AMSET without the carriers' screening of phonons (r²SCAN's bands fitted to HSE06's, with spin-orbit coupling) gives AlInHgTe₄ (No. 82) (temperature: 600, bands: hse06, carriers: holes, doping: 19) a mobility of holes at 600 K by AMSET of 38 cm²/(V s), a mobility of holes at 600 K by AMSET along the second-best axis of 43 cm²/(V s), a share of polar phonons in the pure crystal's scattering of holes at 600 K of 95 %, a rate at which polar phonons scatter holes in the pure crystal at 600 K of 109.4 per ps, a mobility with 10¹⁹ holes per cm³ at 600 K by AMSET of 29 cm²/(V s) and a conductivity with 10¹⁹ holes per cm³ at 600 K by AMSET of 47 S/cm.
r²SCAN gives MgCeSbN (No. 129) a formation energy of -1.1 eV per atom.
r²SCAN, of the electrons alone, at long wavelengths gives melilite-type Be₂Y₂SiO₇ a birefringence of 0.037 and a refractive index of 1.841.
r²SCAN predicts that InRaO₃ (No. 221) has a formation energy of -1.9 eV per atom.
r²SCAN predicts that Os₂SrSi₂ (No. 139) has a density of 9.56 g/cm³, an energy above competing phases of 58 meV/atom, a cohesive energy of 5.97 eV/atom and a states at Fermi level of 0.44 per eV per atom.
r²SCAN gives Sn₂SbTe₂ (No. 160) a theoretical band gap of 0.3 eV.
Meep, on r²SCAN+U with the gap of HSE06 gives W₂IrRh₃O₁₂ (No. 35) a wire-grid extinction ratio at 365 nm of 24.2 dB and a wire-grid transmittance at 365 nm of 66 %.
r²SCAN+U predicts that NaPb2Mn2V3O12 (I-42d) has a shear modulus of 39 GPa and a Young's modulus of 104 GPa.
r²SCAN+U gives a (001) slab of Fe₂Sr₃O₅Cl₂ (No. 139) an ionization energy of 6.0 eV.
r²SCAN gives PtLi₂Sb (No. 216) a volume of 16 Å³ per atom.
r²SCAN predicts that Be5Ga2N2S5 (R3m) has an electronic permittivity by r2SCAN of 5.36.
HSE gives AgAs₂ (No. 14) a theoretical least direct gap of 1.20 eV, a density of 6.20 g/cm³ and an energy above competing phases of 11 meV/atom.